Simulation summary

We ran one-shot HSE06 on r²SCAN+rVV10 orbitals and geometries on a free-standing (011) slab of monoclinic (P21/c) Hf0.5Zr0.5O2 with 8 cation layers (Hf and Zr ordered on alternate planes, bare slab biaxially strained by -3%) (remark: not checked against measurements; the k-mesh can miss a band edge) and found that its electron affinity from the bulk band edge for the surface with the higher vacuum level is 2.64 eV and its EA (bulk band edge, lower-vacuum-level surface) is 2.55 eV.

When a free-standing (101) film of 8 cation layers cut from polar orthorhombic (Pca21) ZrO2 (polar axis c, with 2 H2O taken up on each face per 37 Å² cell) is calculated with r²SCAN+rVV10 (remark: not checked against measurements; it may have no barrier to the lower form; sensitive to the arrangement of H; only metastable; the k-mesh can miss a band edge), the bulk-referenced electron affinity (positive polarization face) is 0.59 eV and the electron affinity χ of the negatively poled surface, referenced to the bulk conduction band minimum is 2.54 eV.

We ran one-shot HSE06 on r²SCAN+rVV10 orbitals and geometries on a substrate-free film of 3 cation layers cut parallel to (0001) from a wurtzite-type GaN crystal (P63mc) (2×2 cell, adsorbates: OH⁻ (positive face) and H⁺ (negative face), coverage 3 per 35 Å² on each face) (remark: not checked against measurements; sensitive to the arrangement of H; the k-mesh can miss a band edge) and found that its bulk-referenced electron affinity (positive polarization face) is 4.21 eV and its electron affinity χ of the negatively poled surface, referenced to the bulk conduction band minimum is 1.79 eV.

We ran one-shot HSE06 on r²SCAN+rVV10 orbitals and geometries on a slab model of the orthorhombic Pca21 HfO2 (101) surface (free-standing, 8 cation layers) (polar along c, each face carrying 4 H2O per 36 Å² cell, with 1 H⁺ fewer on the positive face and 1 more on the negative face) (remark: not checked against measurements; some molecules are loosely bound and turn easily; sensitive to the arrangement of H; the k-mesh can miss a band edge) and found that its bulk-referenced electron affinity (positive polarization face) is 1.11 eV and its electron affinity χ of the negatively poled surface, referenced to the bulk conduction band minimum is -0.49 eV.

We ran one-shot HSE06 on r²SCAN+rVV10 orbitals and geometries on the 6-cation-layer rutile (P42/mnm) TiO2(100) slab in vacuum (2×2 lateral supercell (A = 54 Å²), top and bottom surfaces each carrying 3 HF) (remark: not checked against measurements; sensitive to the arrangement of H; one-shot gaps come out too wide in this compound; the k-mesh can miss a band edge) and found that its electron affinity from the bulk CBM, averaged over both surfaces is 4.50 eV.

We ran r²SCAN+rVV10 on a free-standing (11-20) film of 4 cation layers cut from hexagonal (P-3m1) La2O3 (indices in the a, b, c = 3.9, 3.9, 6.1 Å setting, adsorbate-free) (remark: not checked against measurements; the k-mesh can miss a band edge) and found that its electron affinity from the bulk CBM, averaged over both surfaces is 0.09 eV.

We ran one-shot HSE06 on r²SCAN+rVV10 orbitals and geometries on free-standing GeO2(110) (α-PbO2-type parent phase, Pbcn, No. 60, thickness of 5 cation layers) (indices in the a, b, c = 4.3, 5.3, 4.8 Å setting, adsorbate-free) (remark: not checked against measurements; the k-mesh can miss a band edge) and found that its electron affinity from the bulk CBM, averaged over both surfaces is 5.24 eV.

We ran r²SCAN+rVV10 on the 6-cation-layer rutile (P42/mnm) SnO2(101) slab in vacuum (bare slab, in-plane cell relaxed, areas from the unrelaxed cell) (remark: not checked against measurements; the k-mesh can miss a band edge) and found that its electron affinity from the bulk CBM, averaged over both surfaces is 6.04 eV.

When a free-standing (0001) film of 12 cation layers cut from layered hexagonal (P63/mmc) AlN (indexed on a 3.3 × 3.3 × 4.1 Å cell, bare) is calculated with r²SCAN+rVV10 (remark: not checked against measurements; the k-mesh can miss a band edge), the electron affinity from the bulk CBM, averaged over both surfaces is 0.97 eV.

We ran one-shot HSE06 on r²SCAN+rVV10 orbitals and geometries on a free-standing (01-12)-cut membrane of corundum-structured Al2O3 (R-3c) comprising 8 cationic layers (hkl for a 4.8 × 4.8 × 13.0 Å cell, 1 O_ads (peroxo) per 24 Å² cell per side) (remark: not checked against measurements; the k-mesh can miss a band edge) and found that its electron affinity from the bulk CBM, averaged over both surfaces is 1.44 eV.

We ran one-shot HSE06 on r²SCAN+rVV10 orbitals and geometries on a free-standing (11-20) film of 4 cation layers cut from α (corundum, R-3c) Ga2O3 (indexed on a 5.0 × 5.0 × 13.4 Å cell, bare) (remark: not checked against measurements; it may have no barrier to the lower form; only metastable; the k-mesh can miss a band edge) and found that its electron affinity from the bulk band edge for the surface with the higher vacuum level is 4.85 eV and its EA (bulk band edge, lower-vacuum-level surface) is 4.57 eV.